Compound & Theory & Shortest bond from adsorbate Rh to surface Rh [angstrom] & Closest O(ads)–Rh(surf) contact [angstrom] & Rh-O bond length of the adsorbed species [angstrom] \\
\hline
RhO on the (211) surface of rhodium & rev-vdW-DF2 & 2.55 & 2.00 & 2.00 \\